Calculated properties

With r²SCAN+rVV10 with HSE06 band edges, we obtain for the Fm-3m barium fluoride (110)/P3121 barium zincate (10-10) interface a valence band offset E_v(BaF2) − E_v(BaZnO2) of -3.03 eV and a conduction band offset E_c(BaF2) − E_c(BaZnO2) of 1.82 eV.
Calculations on Fm-3m NaCl(100) on Amm2 KNbO3(100) with r²SCAN+rVV10 with HSE06 band edges yield a valence band offset E_v(NaCl) − E_v(KNbO3) of -0.795 eV and a conduction band offset E_c(NaCl) − E_c(KNbO3) of 2.60 eV.
Calculations on the I41/amd titanium dioxide (112)/F-43m gallium phosphide (100) interface with r²SCAN+rVV10 with HSE06 band edges yield a valence band offset E_v(TiO2) − E_v(GaP) of -2.58 eV and a conduction band offset E_c(TiO2) − E_c(GaP) of -1.20 eV.
Calculations on P42/mnm SnO2(100) on C2/c GdNbO4(110) with r²SCAN+rVV10 with HSE06 band edges (remark: 4f levels left out) yield a valence band offset E_v(SnO2) − E_v(GdNbO4) of -0.864 eV and a conduction band offset E_c(SnO2) − E_c(GdNbO4) of -3.20 eV.